Simulation summary

| Crystal | Symmetry | Functional | Volume [Å³ per atom] |
|---|---|---|---|
| TaNbSe3 | Ama2 | r2SCAN+rVV10 | 21.5 |